Calculated properties

When AgZnNbO4 (silver zinc niobium oxide) [I-4, #82] (biaxially strained by +1.5% in the (001) plane) is calculated with hybrid DFT (HSE06), the out-of-plane strain normal to (001) is -2.071 %.

We ran DFT (r2SCAN) on tetragonal CdCu2GeSe4 (biaxially strained by +2% in the (001) plane) and found that its out-of-plane strain normal to (001) is -2.696 %.

When Y2RePt3Si4 (yttrium rhenium platinum silicide) [P-4m2, #115] (biaxially strained by +3% in the (001) plane) is calculated with DFT (r2SCAN), the out-of-plane strain normal to (001) is -2.831 %.

We ran DFT (PBEsol) on the Rh-Ni compound RhNi4 [I4/mmm, #139] (biaxially strained by +1% in the (001) plane) and found that its out-of-plane strain normal to (001) is -1.289 %.

When MnFe2MgN (manganese iron magnesium nitride) [P4/mmm, #123] (biaxially strained by +2% in the (001) plane) is calculated with DFT (PBEsol), the out-of-plane strain normal to (001) is -1.094 %.

When the Sc-Au-Cu compound Sc4Au3Cu [P4/mmm, #123] (biaxially strained by +0.75% in the (001) plane) is calculated with DFT (r2SCAN), the out-of-plane strain normal to (001) is -0.746 %.

We ran DFT (r2SCAN) on Co4Mn2SiGe [P4/mmm, #123] (biaxially strained by +2% in the (001) plane) and found that its out-of-plane strain normal to (001) is -1.976 %.

When VW4Ge3 (vanadium tungsten germanide) [I4/mcm, #140] (biaxially strained by -1.5% in the (001) plane) is calculated with DFT (r2SCAN), the out-of-plane strain normal to (001) is 1.218 %.

When the Y-Zr-Ir compound Y2ZrIr3 [P4/mmm, #123] (biaxially strained by -1% in the (001) plane) is calculated with DFT (r2SCAN), the out-of-plane strain normal to (001) is 0.810 %.

We ran DFT (r2SCAN) on the Ti-Zn-Sn compound Ti6ZnSn [P4/mmm, #123] (biaxially strained by -0.75% in the (001) plane) and found that its out-of-plane strain normal to (001) is 0.784 %.

We ran DFT (r2SCAN) on MgHgPb2As4 (magnesium mercury lead arsenide) [I-4, #82] (biaxially strained by -0.5% in the (001) plane) and found that its out-of-plane strain normal to (001) is 0.595 %.

When TiRuAl5 [P4/mmm] (-2% biaxial strain in the (001) plane) is calculated with DFT (r2SCAN), the out-of-plane strain normal to (001) is 1.468 %.

When MoPt3Cu2 [P4/mmm] (-1% biaxial strain in the (001) plane) is calculated with DFT (r2SCAN), the out-of-plane strain normal to (001) is 1.304 %.

When the Ni-Ir-Cu compound NiIrCu6 [P4/mmm, #123] (biaxially strained by +1% in the (001) plane) is calculated with DFT (r2SCAN), the out-of-plane strain normal to (001) is -1.811 %.

We ran DFT (r2SCAN) on TiPt7 [I4/mmm] (-0.5% biaxial strain in the (001) plane) and found that its out-of-plane strain normal to (001) is 0.602 %.

We ran DFT (PBEsol) on fct PtCo (biaxially strained by -2.25% in the (001) plane) and found that its out-of-plane strain normal to (001) is 2.254 %.